Calculated properties

When beryllium calcium oxide (Be3CaO4) [#121] is calculated with r2SCAN+rVV10, the bulk modulus is 160 GPa.
When intermetallic MoOs2Al [#225] is calculated with PBEsol, the bulk modulus is 298 GPa.
We ran MACE-MPA-0 (machine-learned potential) on tantalum telluride (TaTe4) [#124] and found that its bulk modulus is 39 GPa.
We ran PBE on intermetallic TaHg3 [#221] and found that its bulk modulus is 110 GPa.